DFT results

Formula	Space group	Case	Theory	Change of the net moment by a vacancy [μB]
PbCd₂HfO₆	R3	neutral O vacancy (V_O)	r2SCAN meta-GGA	0.00
CoAl₃₂N₃₁	P4̄3m	neutral N vacancy (V_N)	r2SCAN meta-GGA	1
Ca₂CdZnAs₂S	R3m	neutral S vacancy (V_S)	r²SCAN+rVV10	0.00
LiBeVO₄	I4̄	neutral O vacancy (Vac_O)	PBE0	0.00